Computed values

When the N_i-Ti_Hf complex in monoclinic HfO2 in P21/c (charge +2, spin 1/2, about C1 symmetry, nucleus: Ti with 7 O at 1.88 to 2.22 Å and 1 N at 2.59 Å, part of the defect, 2.59 Å from the atom with the most spin) is calculated with hybrid DFT (HSE06) (remark: transition-metal guests' couplings missed their lab check), the principal ⁴⁷Ti hyperfine value (smallest in size) is -1.84 MHz, the principal ⁴⁷Ti hyperfine value (middle in size) is -2.48 MHz, the principal ⁴⁷Ti hyperfine value (largest in size) is -3.28 MHz and the core-polarization part of the isotropic ⁴⁷Ti hyperfine coupling is 0.14 MHz.

When Mn on Ti's site in anatase TiO2 in I41/amd (charge 0, spin 3/2, about D2d symmetry, nucleus: Ti with 6 O at 1.91 to 1.99 Å, 3.02 Å from the atom with the most spin, mean of 4 alike) is calculated with hybrid DFT (HSE06) (remark: hardly checked against measurements for such a metal), the principal ⁴⁷Ti hyperfine value (smallest in size) is -0.99 MHz, the principal ⁴⁷Ti hyperfine value (middle in size) is -1.25 MHz, the principal ⁴⁷Ti hyperfine value (largest in size) is -1.85 MHz and the core-polarization part of the isotropic ⁴⁷Ti hyperfine coupling is 0.09 MHz.

We ran hybrid DFT (HSE06) on the Ti_Si-O_C complex in 4H-SiC in P63mc (4H polytype, charge +1, spin 1/2, on the hexagonal site of C and the quasi-cubic site of Si, about Cs symmetry, nucleus: Ti with 3 C at 2.00 to 2.14 Å and 1 O at 2.13 Å, part of the defect and with the most spin) (remark: transition-metal guests' couplings missed their lab check; much of the isotropic part may be the PAW potential's error; the orbital term is left out, and may be large) and found that its principal ⁴⁷Ti hyperfine value (smallest in size) is 12.8 MHz, its principal ⁴⁷Ti hyperfine value (middle in size) is 31.4 MHz, its principal ⁴⁷Ti hyperfine value (largest in size) is 63.7 MHz and its core-polarization part of the isotropic ⁴⁷Ti hyperfine coupling is 51.5 MHz.